First-principles data

bare W(110), surface W atom (bonded to 10 W, and to C of the adsorbate; level with the adsorbate-free surface's top heavy atom) beside reacted SiMe2(NMe2)2 (split into C5H15N2Si (on W) and CH3 (on W)), coverage 0.88 per nm²
functional: RPBE ΔSCF on r2SCAN+rVV10 geometries
remark: its lab check passed, but had no case like this; other products may be lower
W 4f7/2 core-level binding energy (CLBE, Fermi-level reference, aligned to one measured peak): 31.19 eV
W 4f7/2 chemical shift referenced to the substrate's own W 4f7/2 line: -0.20 eV

W(110)/m-HfO2(010)/W(110) MIM structure with 5.6 added oxygen atoms per nm², W atom (bonded to 1 O at 2.41 Å, 8 W at 2.57 to 3.22 Å and 1 Al at 2.69 Å; bonded to the added Al; in the electrode's outer plane) at Al on W's site (in the electrode's outer plane) in a stack
functional: r2SCAN ΔSCF
remark: atoms' shifts narrowly missed their lab check; one small model of the interface
W 4f7/2 core-electron binding energy (CEBE) from the Fermi level, with one-line calibration to experiment: 30.73 eV
W 4f XPS chemical shift from the mean line of the electrode interior in the defect-free stack: -0.37 eV